First-principles data

* TaPd2Cu (space group No. 123): PBEsol enthalpy of formation -0.3 eV atom⁻¹
* Mg2ZnCdTeSe3 (space group No. 8): r2SCAN enthalpy of formation -1.0 eV atom⁻¹
* KCrS2 (space group No. 164), (10-10) facet, 12.4 Å thick: SCAN E_vac − E_VBM 4.3 eV
* SrCdNi6O8 (space group No. 200): revTPSS (remark: doubtful: it includes the strain energy of another functional's geometry) enthalpy of formation -1.0 eV atom⁻¹